Compound & Space group & Case & Method & V/N [Å^3/atom] \\
\hline
ordered Mg0.4Zn0.6O & R3m & (11-20) in-plane biaxial strain of -2.25% & DFT (PBEsol) & 12 \\
MgInSe2I & P2/m & - & DFT (PBE) & 30 \\
MgScS2I & I-4m2 & - & DFT (PBE) & 28 \\
CdSiBi2 & I-42d & - & AM05 & 34 \\